First-principles data

| crystal | space group | functional | result | lab value |
|---|---|---|---|---|
| Sr3AlGe2 | Pnma | r2SCAN | density 3.96 g/cm³; energy above competing phases 47 meV/atom; cohesive energy 3.38 eV/atom; states at Fermi level 0.34 per eV per atom | - |
| Al₁₆Ti₁₆Hf₁₅Sr | P3̄m1 | r2SCAN | density 7.43 g/cm³; energy above competing phases 83 meV/atom; cohesive energy 5.06 eV/atom; states at Fermi level 0.73 per eV per atom | - |
| TiHf₂N₃ | P6₃mc | r2SCAN | density 11.31 g/cm³; energy above competing phases 48 meV/atom; cohesive energy 7.17 eV/atom; states at Fermi level 0.38 per eV per atom | - |
| CaPo | Fm3̄m | r2SCAN+rVV10 | density 6.01 g/cm³; energy above competing phases -454 meV/atom; cohesive energy 3.97 eV/atom | density 6.04 g/cm³ (halite type) |
| alpha-SnO | - | r2SCAN+rVV10 | density 6.61 g/cm³; energy above competing phases 217 meV/atom; cohesive energy 4.41 eV/atom | density 6.45 g/cm³ (given as specific gravity), cohesive energy 837.1 kJ/mol (enthalpy of atomisation at 298.15 K) |
| Zn₂CdMgTe₄ | I4̄2m | r2SCAN+rVV10 | density 5.22 g/cm³; energy above competing phases 17 meV/atom; cohesive energy 2.70 eV/atom | - |
| Ga₈Si₇CO₂₈ | P1 | r2SCAN | density 4.29 g/cm³; energy above competing phases 69 meV/atom; cohesive energy 5.65 eV/atom | - |
| GaTi₂O | P6₃/mmc | PBEsol | density 6.02 g/cm³; energy above competing phases 90 meV/atom; states at Fermi level 0.70 per eV per atom | - |
| In₂Ru | P4/mmm | r2SCAN | density 8.69 g/cm³; energy above competing phases 50 meV/atom; cohesive energy 3.86 eV/atom; states at Fermi level 0.42 per eV per atom | - |
| Sn₂La₂O₇ | Fd3̄m | r2SCAN | density 6.75 g/cm³; energy above competing phases -120 meV/atom; cohesive energy 5.93 eV/atom | - |
| LiRuSn4 | I4/mcm | r2SCAN+rVV10 | density 7.90 g/cm³; energy above competing phases -29 meV/atom; cohesive energy 3.96 eV/atom; states at Fermi level 0.37 per eV per atom | - |
| InYSe₂ | R3̄m | r2SCAN | density 5.25 g/cm³; energy above competing phases 37 meV/atom; cohesive energy 4.40 eV/atom | - |